First-principles data

tetragonal Mg₂Pt₂ZnIn (space group No. 115) / WC / theoretical band gap Eg: 0.00 eV
orthorhombic ScAlGe (space group No. 63) / hybrid DFT (HSE06) / theoretical band gap Eg: 0.00 eV
Ta₂NbP, film with its surfaces parallel to the (010) planes, approximately 14 Å thick, indexed in the unit cell of the ordered structure / DFT-PBEsol / theoretical band gap Eg: 0.00 eV
orthorhombic Au₄CuGa (space group No. 65), (010) slab, slab thickness = 10.9 Å / HISS+SOC / theoretical band gap Eg: 0.00 eV
Nb2Rh (space group I4/mcm), (101) surface, 4.0 Å film / r2SCAN+SOC / theoretical band gap Eg: 0.00 eV
trigonal BiSF (space group No. 156) / rev-vdW-DF2 / theoretical band gap Eg: 1.46 eV
cubic YAuAgAl (space group No. 216) / TASK / theoretical band gap Eg: 0.00 eV
rhombohedral AlB₃As₄ (space group No. 160), (11-20) slab, slab thickness = 7.0 Å / hybrid DFT (HSE06) / theoretical band gap Eg: 1.23 eV
monoclinic YClBr₂ (space group No. 12), 2D sheet, 3 ML / HSE06+D3(BJ) / theoretical band gap Eg: 5.15 eV
rhombohedral TiCoAl₂ (space group No. 166), (11-20) slab, slab thickness = 5.5 Å / DFT (r2SCAN) / theoretical band gap Eg: 0.00 eV
tetragonal LaRuGe (space group No. 129) / hybrid DFT (HSE06) / theoretical band gap Eg: 0.00 eV
monoclinic Rb₂In₂As₂O (space group No. 12) / hybrid DFT (HSE06) / theoretical band gap Eg: 1.55 eV